AgBiOSe [P4/nmm], (101) surface, 11.0 Å film | r2SCAN | surface energy γ: 0.7 J/m2